Calculated properties

[r2SCAN+rVV10] antipolar Pbca phase of Hf0.5Zr0.5O2 with Gd substituted on 6.25% of the cation sites and 1.56% of the O sites vacant for charge compensation, epitaxially strained to the (111) plane of the polar phase at 0% biaxial strain, in its own lowest-energy orientation, single Hf15Zr15Gd2O63 SQS (remark: not checked against measurements): relative energy (polar Pca2_1 film = 0) = -12.4 meV per formula unit
[HISS] 4H-SiC in P63mc, Ir on Si's site, on the hexagonal site of Si, net spin 0 μB at charge +1 and 1 μB at charge 0 (remark: such values missed their lab check): emission bandwidth at 0 K for electron capture by a center of charge +1 = 0.39 eV, free-to-bound emission linewidth at 0 K (hole capture in charge state 0) = 0.39 eV
[ωB97M-V//PBE0-D3(BJ)] gaseous ZrBr2 (remark: a ground state's spin is unsure): energy of the BS singlet above the triplet = 8.6 kJ mol⁻¹
[rev-vdW-DF2] reaction Co(tmeda)* → Co(CH3N(CH3)CH2CHN(CH3)CH3)* + H* on Al/Co-terminated CoAl(110), tmeda: tetramethylethylenediamine (remark: this method puts whole depositions too far uphill): ΔEr (each adsorbed species calculated separately) = 0.14 eV
[HISS] a Si dangling bond (backed by three Si) with added H near the interface of Si2N2O on Si(001), 1.0 Å into the Si from interface 2 (remark: one site in one model; a lower structure may be missing; the same calculation in HSE06 missed its lab check): H binding energy at fixed charge state q = 0 (free-atom reference, positive = bound) = 3.36 eV, energy required to remove H as a free atom with EF at the top of the Si valence band = 3.28 eV, Eb vs. free H atom (EF at Si midgap, positive if bound) = 3.36 eV, E_bind (isolated H atom reference, EF = E_CBM(Si), > 0 if bound) = 3.22 eV
[r2SCAN+rVV10] partially Cl-substituted Si(100)-(2×1):H (one H per dimer atom, 6.8 H nm⁻² exchanged for Cl), reaction H(surface) + HCl(g) → Cl(surface) + H2(g), 1.18 nm² surface cell (remark: this method missed its lab check on metals): mean energy change of the reaction on going from zero to this coverage = -0.81 eV, interval-averaged reaction energy (coverage from 5.1/nm² to the current coverage) = -0.77 eV
[r2SCAN with a full core hole] a-InGaZnO4 obtained at a quenching rate of 270 K ps⁻¹, O atom (neighbours Zn at 1.92 Å (which has 4 O), In at 2.07 Å (5 O), In at 2.20 Å (6 O)), no defects, quench #1, broadening = 1 eV, energy calibrated to expt. ZnO peak (remark: not checked against measurements; a learned potential made the glass): absolute height of the 1st of 2 peaks in the oxygen K-edge absorption spectrum = 1.08 Mb, peak absorption cross section at the oxygen K edge (2nd peak out of 2) = 0.63 Mb
[PBEsol] monoclinic (P21/c) Hf0.5Zr0.5O2 with Ti on 3.12% of the cation sites, stress-free, one quasi-random Zr16Hf15TiO64 cell: mean static dielectric constant at fixed strain = 20.0, lowest principal static κ at fixed strain = 16.2, intermediate principal static dielectric constant at constant strain = 20.8, ε_max^S (static, largest principal value) = 23.1
[ωB97M-V//ωB97X-D3(BJ)] the gas-phase dissociation HfF4(OH2)⁺ (in loosely held pieces) → HfF4⁺ + H2O (remark: not checked against measurements; DFT may falsely share the charge between the ion's pieces): energy change on dissociation at 0 K = 2.84 eV
[r2SCAN + transition-state theory with a kT/h prefactor] regular O atom near the interface of HfO2/SiO2 on Si(001), 1.3 Å into the amorphous SiO2 from interface 1, the upper (001) face of Si against SiO2, total charge +1, reaction: H in a bond of the channel → H on the interface's O (remark: one path at one site in one model; not checked against measurements): zero-point-corrected log10 of the reverse reaction rate in s⁻¹ at 125 °C = -1.7, zero-point-corrected log10 of the reverse reaction rate in s⁻¹ at 400 °C = 4.5
[r²SCAN] TaSi2 in P6_222, No. 180, Mo_Si center (remark: not checked against measurements): defect formation energy of dissolved Mo, chemical potentials fixed by bulk Mo and bulk Si = 2.35 eV
[r2SCAN+rVV10] atomic Cl adsorbed on hydroxylated bixbyite In2O3(111), with 3.4 bridging OH per nm², coverage 0.56 per nm² (remark: a self-trapped state could be lower; the gap nearly closes, so it's sensitive to the cell and method): surface distortion energy = 0.87 eV, interaction energy between the distorted adsorbate and distorted surface = -2.43 eV, adsorption energy contribution from nonlocal vdW correlation = -0.18 eV, ΔZPVE upon adsorption = 0.02 eV, ω_max of the adsorbate (harmonic) = 179 cm⁻¹
[RPBE//rev-vdW-DF2] Ir(cyclo[C(CH2)CHCHCHCH])(chd) adsorbed on Ir(211), chd: 1,3-cyclohexadiene (remark: the same calculation in rev-vdW-DF2 missed its lab check; a pose with a barely broken bond is lower; some starts fell apart, so it may be short-lived): formation energy with Ir(s), CH4(g) and H2(g) as reference states = 12.79 eV
[r²SCAN] CoSi2 in Fm-3m, free-standing 0.75 nm thick (110) film, 4 atomic layers, with 5 F atoms/nm² adsorbed in an ordered layer on the top face, 300 K, current along [1-10], by projection on atomic spheres: ballistic conductance fraction on the F adatoms = 1.0 %, ballistic conductance projected onto layer 1 from the top (Co + Si), normalized to the total = 27.1 %, ballistic conductance projected onto layer 2 from the top (Co + Si), normalized to the total = 19.5 %, ballistic conductance projected onto layer 3 from the top (Co + Si), normalized to the total = 19.6 %, ballistic conductance projected onto layer 4 from the top (Co + Si), normalized to the total = 32.8 %
[r²SCAN] amorphous In-Ga-Zn oxide (In:Ga:Zn = 1:1:2), O atom (bonded to 1 In, 1 Ga and 2 Zn; 2.62 Å from the defect) at interstitial H (charge -1; as H on metal; nearest metals Zn at 1.7 Å, Zn at 1.8 Å, Ga at 2.2 Å, Zn at 2.9 Å and Zn at 3.1 Å) (remark: not checked against measurements; a learned potential made the glass; usually not the lowest form at this charge; includes a lasting rearrangement of the glass; without the cell's charged background, about 0.2 eV higher per unit of positive charge; with the core hole its sign may differ): ΔEB(O 1s, initial state) with respect to the pristine-film O average = 0.01 eV, initial-state O 1s core-level binding energy shift relative to the same atom in the defect-free structure = -0.09 eV
[transition-state theory on RPBE//r2SCAN+rVV10] bare Cu(100), etch step CHF3(g) → CHF2 (on 1 Cu) + F (on 3 Cu) (CHF3 breaking its C-F bond), 1.01 nm² cell (remark: not checked against measurements): log10 of the reaction rate per free site (s⁻¹) from the gas at 1 Torr and 25 °C = -28.0, log10 of the reaction rate per free site (s⁻¹) from the gas at 1 Torr and 250 °C = -14.4, log10 of the reaction rate per free site (s⁻¹) from the gas at 1 Torr and 600 °C = -6.9
[ωB97M-V//ωB97X-D3(BJ)] gaseous Ga(tBu), name: (tert-butyl)gallium: lowest-energy spin multiplicity = 1
[r²SCAN] amorphous In-Ga-Zn oxide (In:Ga:Zn = 4:2:3), metal atom (of those within 4 Å) whose 1s level changes most at interstitial H (charge +1) (remark: such values missed their lab check, which had only other elements; a learned potential made the glass; some sites aren't minima in HSE06; some sites include a lasting rearrangement of the glass): mean absolute nuclear quadrupole coupling constant C_Q of indium-115 across 9 sites where that atom is indium = 200 MHz, lower end of the range of ¹¹⁵In C_Q magnitudes at 9 indium sites = 40 MHz, highest absolute value of C_Q(¹¹⁵In) across 9 sites occupied by indium = 346 MHz, SD (1σ) of abs(C_Q) for ¹¹⁵In over 9 In sites = 89 MHz, site-averaged magnitude of C_Q for ¹¹⁵In coordinated to 5 O (5 sites) = 207 MHz, site-averaged magnitude of C_Q for ¹¹⁵In coordinated to 6 O (3 sites) = 193 MHz
[ωB97M-V//ωB97X-D3(BJ)] reactant complex (RC) for the ligand-exchange reaction WOCl4 + AlH3 → WH(O)Cl3 + AlH2Cl in the gas phase, spin singlet (remark: not checked against measurements): H(298 K) − ΣH(free reactants, 298 K) = -87.7 kJ mol⁻¹
[ωB97M-V//r2SCAN+rVV10] CO adsorbed on the fluorinated α-Al2O3(0001) surface with a bridging F density of 15.3 nm⁻², non-dissociative adsorption, θ = 0.73 nm⁻² (remark: not checked against measurements): electronic adsorption energy ΔE_ads, exothermic negative = -0.11 eV
[PBE0-D3(BJ)//ωB97X-D3(BJ)] the gas-phase dissociation TeO → Te + O (remark: not checked against measurements): dissociation energy at 0 K = 3.68 eV
[one-shot HSE06 on r2SCAN+rVV10 orbitals and geometries] a free-standing (111) film of 5 cation layers cut from non-polar orthorhombic (Pbcn) ZrO2, indexed on a 5.0 × 5.6 × 5.2 Å cell, bare (remark: not checked against measurements; the Pbcn crystal isn't quite a minimum; it may have no barrier to the lower form; only metastable; the k-mesh can miss a band edge): electron affinity measured from the bulk EC to the mean of the two surface vacuum levels = 1.94 eV
[RPBE//rev-vdW-DF2] reaction MoCp(CO)2(NO)* → Mo(CO)2(NO)* + (Cp)* on Mo(321) precovered with 1.8 (Cp) per nm², surface cell area 1.67 nm² (remark: the barrier may be far too high, as the path may not begin at the reactant's lowest pose): saddle-point energy with respect to the gaseous reactant = -0.04 eV
[ωB97M-V with measured sublimation enthalpies] reaction Rh(EtCp)(chd)(g) + 9/2 CH3CH(CH3)OH(g) → Rh(s) + 9/2 CH3C(CH3)O(g) + 13/2 C2H4(g), chd: 1,3-cyclohexadiene (remark: this method missed its lab check): ΔHr at 298 K = 3.90 eV